First-principles data

| Compound | Space group | Case | Functional | Remark | Result |
|---|---|---|---|---|---|
| AlB2-type ZrB2 | P6/mmm | (10-11) surface | DFT-r2SCAN | on (10−11), next to B and Zr | DFT-r2SCAN reaction barrier for H₂ dissociation from the adsorbed molecular precursor 0.33 eV; r2SCAN activation energy for H₂ dissociation from the gas phase 0.014 eV; final-state energy for H₂ dissociation onto adjacent sites (r2SCAN) -0.88 eV; r²SCAN transition state energy for dissociative chemisorption of H₂ 0.01 eV |
| Ca₂AuGa₅ | #63 | (010)-oriented surface | DFT-r2SCAN | on (010), next to Ca and Ga | DFT-r2SCAN reaction barrier for H₂ dissociation from the adsorbed molecular precursor 0.61 eV; r2SCAN activation energy for H₂ dissociation from the gas phase 0.488 eV; final-state energy for H₂ dissociation onto adjacent sites (r2SCAN) 0.03 eV; r²SCAN transition state energy for dissociative chemisorption of H₂ 0.49 eV |
| La₆Mg₂₂Al | #225 | (110)-oriented surface | DFT-r2SCAN | on the La2Mg10Al side of (110), next to La | DFT-r2SCAN reaction barrier for H₂ dissociation from the adsorbed molecular precursor 0.09 eV; r²SCAN transition state energy for dissociative chemisorption of H₂ -0.07 eV |
| Pd₂AuH₂ | #139 | (103)-oriented surface | DFT-r2SCAN | on (103), nearest to Pd | DFT-r2SCAN reaction barrier for H₂ dissociation from the adsorbed molecular precursor 0.42 eV; r2SCAN activation energy for H₂ dissociation from the gas phase 0.278 eV; r²SCAN transition state energy for dissociative chemisorption of H₂ 0.28 eV |
| Ca₂BiF₂ | #139 | (102)-oriented surface | DFT-r2SCAN | on (102), next to Bi and Ca | DFT-r2SCAN reaction barrier for H₂ dissociation from the adsorbed molecular precursor 0.79 eV; r2SCAN activation energy for H₂ dissociation from the gas phase 0.708 eV; final-state energy for H₂ dissociation onto adjacent sites (r2SCAN) 0.64 eV; r²SCAN transition state energy for dissociative chemisorption of H₂ 0.71 eV |
| Zn₂GeSiP₄ | #82 | (100)-oriented surface | DFT-r2SCAN | on (100), nearest to Zn | DFT-r2SCAN reaction barrier for H₂ dissociation from the adsorbed molecular precursor 0.49 eV; r2SCAN activation energy for H₂ dissociation from the gas phase 0.443 eV; r²SCAN transition state energy for dissociative chemisorption of H₂ 0.44 eV |
| Ag₂In₂SeS₃ | #5 | (101)-oriented surface | DFT-r2SCAN | on (101), next to In and S | DFT-r2SCAN reaction barrier for H₂ dissociation from the adsorbed molecular precursor 0.53 eV; r2SCAN activation energy for H₂ dissociation from the gas phase 0.46 eV; final-state energy for H₂ dissociation onto adjacent sites (r2SCAN) -0.34 eV; r²SCAN transition state energy for dissociative chemisorption of H₂ 0.46 eV |
| CaYMg6 | Amm2 | (011) surface | DFT-r2SCAN | on the second side of (011), nearest to Y | DFT-r2SCAN reaction barrier for H₂ dissociation from the adsorbed molecular precursor 0.04 eV; r2SCAN activation energy for H₂ dissociation from the gas phase 0.026 eV; r²SCAN transition state energy for dissociative chemisorption of H₂ -0.16 eV |